## Ag2SnGeBr6 (space group R3), -1.5% uniaxial strain along [0001]
HSE06 results
calculated minimum direct band gap: 3.687 eV
strain energy per atom: 0.233 meV/atom
σ_uniaxial (tensile > 0): -0.160 GPa

## wurtzite ZnO (space group P63mc), +2% uniaxial strain along [11-20], other dimensions held
PET-OMat-S (machine-learned potential) results
strain energy per atom: 2.863 meV/atom
σ_uniaxial (tensile > 0): 3.704 GPa

## CaBi2O6 (space group P-31m), (0001) plane strained biaxially by +1%
MGGAC results
calculated minimum direct band gap: 2.242 eV

## Y2HfAs3 (space group P-3m1)
LDA (VWN) results
calculated band gap Eg: 0.00 eV

## Ti2Ta2Ru (space group I4/mmm), in the Ti2Mo2Ru lattice
PBEsol results
remark: without LO-TO splitting
highest-frequency Γ mode without LO–TO splitting: 344 cm^-1

## Rb2LaBiTe2S2 (space group P2/m)
PET-OMAD-S (machine-learned potential) results
θD from the mean sound velocity: 173.4 K

## Cs3RbNa4Se2Te2 (space group I4mm)
r2SCAN results
effective mass of electrons: 0.26 m_e

## W10AgAu (space group C2/m), in the Ta10AgAu lattice
PBEsol results
average DOS within approximately ±0.4 eV of the Fermi level: 0.702 states/eV per atom

## Ta2MoZn (space group P4/mmm)
HSEsol results
average DOS within approximately ±0.2 eV of the Fermi level: 0.246 states/eV per atom

## Na2BiIO6 (space group Fm-3m)
PBEsol results
remark: doubtful: two programs disagree under PBEsol
E_form: -1.10 eV atom⁻¹

## In2Te (space group Cmcm), (100) plane strained biaxially by +2%
r2SCAN results
cell length a: 4.345 Å
lattice parameter b: 13.40 Å
lattice parameter c: 6.502 Å
mass per unit volume: 6.265 g/cm³
mean nearest-neighbour distance: 3.075 Å
smallest first-neighbour distance of tellurium: 3.057 Å
experiment: unstrained In2Te (phase not stated): density 6.47 g/cm³

## Sc3InGaN5 (space group R3m)
r2SCAN results
remark: doubtful
orientation-averaged phonon thermal conductivity at 300 K: 6.823 W m⁻¹ K⁻¹
phonon thermal conductivity along the c-axis at 300 K: 3.861 W m⁻¹ K⁻¹
directionally averaged lattice thermal conductivity at 300 K without isotope scattering: 6.844 W m⁻¹ K⁻¹

## CsRb5Au2Br4 (space group C2/m), under biaxial strain of -1.5% in the (001) plane, other dimensions fixed
r2SCAN results
remark: without LO-TO splitting
highest-frequency Γ mode without LO–TO splitting: 96 cm^-1

## BaSr3Pd (space group I4mm)
SCAN+rVV10 results
E_form: -0.31 eV atom⁻¹

## ZnNiO2 (space group Pmmm)
r2SCAN results
volume per atom: 9.4 Å³/atom

## Ge3Si2C (space group I-4m2), under an applied pressure of 2.5 GPa
BEEF-vdW results
volume per atom: 18.2 Å³/atom